rhombohedral yttrium scandium nitride YSc₄N₅ (space group R-3m), under biaxial strain of -4.5% in the (0001) plane
functional: PET-OMAD-S (machine-learned potential)
strain energy: 72.49 meV/atom
mean in-plane normal stress in the tension-positive convention: -23.20 GPa

Bi2Sb2S3Te3 (space group Cm), -1% biaxial strain in the (010) plane
functional: MACE-MPA-0+D3(BJ) (machine-learned potential)
strain energy: 1.058 meV/atom
mean in-plane normal stress in the tension-positive convention: -0.606 GPa